MgYAu2 in P4/mmm, (110) surface, 7.2 Å film; r2SCAN meta-GGA; calculated band gap: 0.00 eV
AlGaNP (11-20) in P3m1, No. 156, 3.5 Å thick; WC (remark: doubtful: it includes the strain energy of another functional's geometry); surface energy: 0.53 J/m2
IrNiZr in Imma, No. 74; PET-OMat-S (machine-learned potential); volume: 15.5 Å³/atom
SrGeN2 in I-42d; r2SCAN meta-GGA; lattice constant a: 5.657 Å; lattice constant c: 7.192 Å
Sn2IrEu (010) in Cmcm, No. 63, 11.0 Å thick; DFT (PBEsol); net moment: 1.72 μB/atom
Sr4SiGeO8 in Cmmm, No. 65; DFT (PBEsol) (remark: doubtful); hole mass (harmonic mean over directions): 1.353 m_e
BaGeP2 in I-42d, No. 122, V_P×, 32-atom supercell, elemental reference states; DFT (PBEsol); defect formation energy: 1.01 eV
W2Ta2Se7Te in Pm, No. 6, Te_Ta× (next to 6 Se), 24 atoms/cell; optB88-vdW; density of states within about 0.4 eV of the Fermi level: 0.441 states/eV per atom
SnAg7Au3 in P3m1, No. 156, V_Ag× (next to 7 Ag, 2 Au and 2 Sn), 33-atom supercell, elemental reference states; r2SCAN+SOC (remark: doubtful: it includes the strain energy of another functional's geometry); defect formation energy: 0.44 eV
Zr4HfN in P-1, No. 2; HSE03; density of states within about 0.4 eV of the Fermi level: 0.622 states/eV per atom
Ni4Mg2C (001) in I41/amd, No. 141, 11.2 Å thick; BLYP; work function: 3.08 eV
MoSSe in R3m, No. 160, 2D sheet, layer number N = 1; r2SCAN+D3(BJ)+SOC (remark: doubtful); electron affinity: 4.57 eV